Compound & Space group & Case & Theory & Result \\
\hline
Cu$_7$PtAu & Imm2 & +2.4% (100) biaxial strain & EAM (force field) & E$_{strained}$ − E$_{unstrained}$ 6.666 meV/atom; average in-plane stress (tensile positive) 3.477 GPa \\
HfMnCoPt & Pmmm & - & GAM & total magnetic moment per atom 0.97 Bohr magnetons per atom \\